{"compound": "gaseous MgCp(iPr)⁻", "system": "doublet, anion of: (cyclopentadienyl)(isopropyl)magnesium", "method": "ωB97X-D3(BJ)", "remark": "the ion is at best metastable", "Hirshfeld charge q(Mg) [e]": 0.07, "q_Hirshfeld(Cp) [e]": -0.56, "isopropyl Hirshfeld charge [e]": -0.51, "Hirshfeld spin population on the Mg atom": 0.69, "Cp spin population (Hirshfeld)": 0.17, "iPr ligand Hirshfeld spin population": 0.14}